Computed values

r2SCAN gives tetragonal ZnIr4 (space group I4/m) a volume of 14.1 Å^3/atom.